Simulation summary

Calculations on Al₀.₆₇Sc₀.₃₃N:Si,C (rock salt, Si cation fraction 2.08%, C anion fraction 2.08%) (fully relaxed, single Al₃₁Sc₁₆SiCN₄₇ SQS) with r2SCAN+rVV10 yield an effective coordination number of N of 5.8, an average length of bonds to N of 2.093 Å, an effective coordination number of C of 5.6 and an average length of bonds to C of 2.074 Å.
With binary-encounter-Bethe (BEB) theory on Hartree-Fock orbitals with an ωB97M-V threshold, we obtain for gaseous CoCp(CO)(py) (name: carbonyl(cyclopentadienyl)(pyridine)cobalt) (remark: not checked against measurements; a ground state's spin is unsure) a total cross section for ionization by electron impact at 50 eV of 25.6 Å², a total cross section for ionization by electron impact at 70 eV of 27.6 Å², a total cross section for ionization by electron impact at 100 eV of 27.5 Å², a total cross section for ionization by electron impact at 200 eV of 22.6 Å², a total cross section for ionization by electron impact at 500 eV of 13.8 Å² and a total cross section for ionization by electron impact at 1000 eV of 8.50 Å².
Calculations on Ca(Si) in nickel monosilicide (Pnma) with PBEsol on r2SCAN geometries (remark: not checked against measurements) yield a Ca impurity formation energy, referenced to bulk Ca and bulk Si of 1.92 eV.
With DFT-PBEsol, we obtain for the band of the antisymmetric Ta-N stretch of NH bonded to three Ta (mixed with the skeletal bend at NH bonded to three Ta; the higher in wavenumber of 2 such; 7 modes per cell) on θ-TaN(0001), with a full layer of NH in the places of the next N (cell covering 0.9 square nanometres) (remark: an idealized termination) an average length of the stretching bonds of 2.093 Å.
With DFT-r2SCAN, we obtain for interstitial O in non-crystalline In-Zn oxide of metal ratio In:Zn = 1:5 (site mean) (remark: a learned potential made the glass; not checked against measurements; it may sooner change its charge at most sites; a lower hop is often missed) a lowest single-hop barrier (charge -2, the spare oxide ion moves on) of 1.12 eV and a lowest single-hop barrier (charge 0, the O-O bond passes to another pair of O) of 0.94 eV.
Calculations on a random O atom in amorphous In-Ga-O with In:Ga = 1:1 (no defects) with r2SCAN with a full core hole (remark: such values missed their lab check; a learned potential made the glass) yield a centre of gravity of the oxygen K-edge X-ray absorption from 528 to 548 eV, with 1 eV broadening and the energy scale set by the measured ZnO peak, largest of 64 site values of 539.03 eV, a 1σ of the O K-edge XANES centroid (N = 64 sites) of 0.27 eV, a centre of gravity of the oxygen K-edge absorption spectrum in the range 528–548 eV (broadened by 1 eV, calibrated to the experimental ZnO peak), mean for the 15 sites with 2 In and 1 Ga nearest neighbours of 538.54 eV, a centre of gravity of the oxygen K-edge absorption spectrum in the range 528–548 eV (broadened by 1 eV, calibrated to the experimental ZnO peak), mean for the 12 sites with 2 In and 2 Ga nearest neighbours of 538.64 eV, an O K-edge XAS centroid (528–548 eV, 1 eV broadening, calibrated to the measured ZnO peak, averaged over the 7 O sites bonded to 3 In) of 538.17 eV and a centre of gravity of the oxygen K-edge absorption spectrum in the range 528–548 eV (broadened by 1 eV, calibrated to the experimental ZnO peak), mean for the 6 sites with 3 In and 1 Ga nearest neighbours of 538.41 eV.
Calculations on the reaction Ir(MeCp)(cod)* + O* → Ir(cyclo[CCH2CH2CHCHCH2CH2CH])(MeCp)* + OH* on Ir(111) precovered with 5.0 O per nm² (1.61 nm² cell, cod: 1,5-cyclooctadiene) with harmonic transition-state theory on r2SCAN+rVV10//rev-vdW-DF2 (remark: the same calculation in rev-vdW-DF2 missed its lab check on clean surfaces' barriers; may be too fast, as any rise to the separated fragments isn't counted) yield a lg(kf/s⁻¹) at 200 °C, site-normalised, unit coverages of 3.8, a lg(kf/s⁻¹) at 300 °C, site-normalised, unit coverages of 5.4 and a lg(kf/s⁻¹) at 400 °C, site-normalised, unit coverages of 6.6.
Calculations on Ge interstitial in a-Ru₇₂B₂₈ (atom relaxed after insertion at the largest voids, unweighted mean over sites) with RPBE on r2SCAN geometries (remark: not checked against measurements; a learned potential made the glass; some hops end in hardly any well) yield a solution energy at the easiest hop's saddle against bulk Ge of 2.01 eV.